DFT results

- a free-standing (110) film of 8 cation layers cut from polar orthorhombic (Pca21) HfO2, polar axis c, with 1 × (O added as a peroxide) on each face per 36 Å² cell: r²SCAN+rVV10 (remark: not checked against measurements) in-plane surface stress τ in the direction of the 5.04 Å cell vector (positive in tension) -2.57 N/m, absolute shear surface stress along the 5.04 Å lattice vector 0.01 N/m